In4 Sr3 Zn2 [C2/m, monoclinic] by r2SCAN => reflectance at 450 nm 51 %, reflectance at 550 nm 55 %, reflectance at 633 nm 58 %, reflectance at 650 nm 58 %
As2 Ir1 Ni1 Sr1 [I-4m2, tetragonal] by r2SCAN => reflectance at 450 nm 35 %, reflectance at 550 nm 37 %, reflectance at 633 nm 48 %, reflectance at 650 nm 49 %
La3InC [Pm-3m] by r2SCAN => reflectance at 450 nm 46 %, reflectance at 550 nm 49 %, reflectance at 633 nm 54 %, reflectance at 650 nm 54 %
Co2 Pd1 Se4 [C2/m, monoclinic] by r2SCAN => reflectance at 450 nm 46 %, reflectance at 550 nm 51 %, reflectance at 633 nm 54 %, reflectance at 650 nm 55 %
Au1 In2 Zr3 [P4/mmm, tetragonal] by r2SCAN => reflectance at 450 nm 44 %, reflectance at 550 nm 45 %, reflectance at 633 nm 48 %, reflectance at 650 nm 49 %
Ge2 Hf1 Nb2 [P4/mbm, tetragonal] by r2SCAN => reflectance at 450 nm 48 %, reflectance at 550 nm 51 %, reflectance at 633 nm 53 %, reflectance at 650 nm 53 %
Sc2CoNiAl4 [Amm2] by r2SCAN => reflectance at 450 nm 53 %, reflectance at 550 nm 54 %, reflectance at 633 nm 55 %, reflectance at 650 nm 55 %
Mo2 S4 Se2 Ti1 [P3m1, trigonal] by r2SCAN+rVV10 => reflectance at 450 nm 44 %, reflectance at 550 nm 38 %, reflectance at 633 nm 33 %, reflectance at 650 nm 33 %
Co1 Mn4 Ru3 [P4/mmm, tetragonal] by r2SCAN => reflectance at 450 nm 56 %, reflectance at 550 nm 56 %, reflectance at 633 nm 55 %, reflectance at 650 nm 55 %
Ca1 Cd1 Pt1 [Pnma, orthorhombic] by r2SCAN => reflectance at 450 nm 53 %, reflectance at 550 nm 54 %, reflectance at 633 nm 57 %, reflectance at 650 nm 57 %
Nb12 Sn3 Ta1 [Pmmm, orthorhombic] by r2SCAN => reflectance at 450 nm 55 %, reflectance at 550 nm 57 %, reflectance at 633 nm 60 %, reflectance at 650 nm 61 %
N1 S3 Sc8 Se4 [R-3m, rhombohedral] by r2SCAN => reflectance at 450 nm 22 %, reflectance at 550 nm 32 %, reflectance at 633 nm 49 %, reflectance at 650 nm 51 %